Computed values

Within DFT-HSE06, the Al–Ta complex (AlSn–TaSn) in cassiterite (tin dioxide) (charge +1, spin 1/2, about Cs symmetry, nucleus: Sn with 6 O at 2.05 to 2.10 Å, 4.64 Å from the atom with the most spin, mean of 2 alike) (remark: the isotropic part lacks core polarization) is found to have a principal ¹¹⁹Sn hyperfine value (smallest in size) of 25.8 MHz, a principal ¹¹⁹Sn hyperfine value (middle in size) of 30.3 MHz and a principal ¹¹⁹Sn hyperfine value (largest in size) of 30.5 MHz.